DFT results

K3ZnFe2F9 [C2] was studied in r²SCAN+U, where its atomic volume equals 13.8 Å^3/atom.
Within r2SCAN, NiMgTb [Cmcm] is found to have a ρ × λ (worst axis) of 15.1 ×10⁻¹⁶ Ω m².
Within r²SCAN+U+rVV10, MnAg₂K₃Br₉ [P-3m1] is found to have a Br 4p PDOS per atom integrated over occupied states of 5.6 and an occupied Br 4p band centre relative to E_F of -2.18 eV.
Tl2AgCrS4 [C2/c] was studied in r²SCAN+rVV10, where its ⟨q_Bader⟩(Tl) equals 0.65 e, its ⟨q_Bader⟩(Ag) equals 0.41 e, its ⟨q_Bader⟩(Cr) equals 1.32 e and its ⟨q_Bader⟩(S) equals -0.76 e.